DFT results

With DFT (PBEsol), we obtain for ZrNbCr2Ge2 [P4mm] an E_form of -0.39 eV/atom.

Calculations on Y2LaScS6 [C2/m] with r2SCAN meta-GGA (remark: doubtful: it includes the strain energy of another functional's geometry) yield an E_form of -2.34 eV/atom.

Calculations on Ir7Ni2 [P-31m] with HSE06 hybrid DFT yield an E_form of 0.10 eV/atom.

With DFT (PBEsol), we obtain for Ga2Al2N3P [Cm] an E_form of -0.69 eV/atom.